(100)-oriented AlGaZn2Ca surface in Imm2, 12.2 Å thick by vdW-DF-cx => calculated energy band gap 0.00 eV